Calculations on K2GeBr4 in C2/m with DFT-PBEsol yield a volume of 31.0 Å³ per atom. Calculations on CaAu2Ag2 in I4/mmm with MS-B86bl yield a volume of 21.4 Å³ per atom. With MACE-MPA-0+D3(BJ) (machine-learned potential), we obtain for thortveitite-type Sc2Ge2O7 in C2/m ((100)-plane biaxial strain: -1.5%) a volume of 12.5 Å³ per atom. Calculations on HfTi2Pt9 in P-3m1 with DFT-HSE06 yield a volume of 15.3 Å³ per atom. With PBEsol+SOC, we obtain for ordered Zn0.5Mg0.5S in P4/mmm a volume of 16.6 Å³ per atom. With MACE-MPA-0 (machine-learned potential), we obtain for Ca2PF in Pmmn ((001)-plane biaxial strain: +1%) a volume of 21.7 Å³ per atom. With SevenNet-l3i5 (machine-learned potential), we obtain for CaAlF6 in Fm-3m a volume of 17.1 Å³ per atom. Calculations on MgNi2In in P4/mmm with vdW-DF-cx yield a volume of 14.5 Å³ per atom. With r2SCAN+rVV10, we obtain for GaBNAs in P-6m2 (external pressure of 1 GPa) a volume of 15.6 Å³ per atom. With r2SCAN+D3(BJ), we obtain for RbNaMgO2 in C2/c ((001)-plane biaxial strain: +1.5%) a volume of 15.8 Å³ per atom. Calculations on BaHCl2 in P2/m with PET-OMat-S (machine-learned potential) yield a volume of 25.8 Å³ per atom. With MS-B86bl, we obtain for NiAuSn4 in P4/mmm a volume of 22.5 Å³ per atom. Calculations on HfZrPtSe6 in P3m1 ((0001)-plane biaxial strain: -1%) with optPBE-vdW yield a volume of 25.0 Å³ per atom. With DFT-PBEsol, we obtain for GdRu2 in Fd-3m (remark: not the ground state) a volume of 17.4 Å³ per atom. Calculations on Ca2BiTaO6 in R-3 with SevenNet-0 (machine-learned potential) yield a volume of 14.5 Å³ per atom. Calculations on Hf2PtAu in Cmmm with MACE-MPA-0 (machine-learned potential) yield a volume of 19.1 Å³ per atom.